Calculated properties

anorpiment (diarsenic trisulfide), Ge replacing As, 2i site at (0.06, 0.14, 0.33)
functional: DD-RSH-CAM
(+/0) donor level above the valence band: 0.44 eV
(+/0) donor level below the conduction band: 2.60 eV
(0/-) acceptor level above the valence band: 1.25 eV
(0/-) acceptor level below the conduction band: 1.79 eV

orthorhombic diarsenic pentoxide, N replacing O, Wyckoff position 4a (0.21, 0.22, 0.25)
functional: HSE06
(0/-) acceptor level above the valence band: 2.37 eV
(0/-) acceptor level below the conduction band: 1.40 eV

CoSF (space group P2/m, monoclinic), (101) surface plane, F-terminated, with S beneath, from the bulk band edges
functional: HSE06
EA: 5.2 eV

BaUTiO6 (space group P2_1/c, monoclinic), (011) surface plane, Ba-terminated, with O, O and TiO beneath
functional: r2SCAN
surface energy per unit area: 0.9 J/m2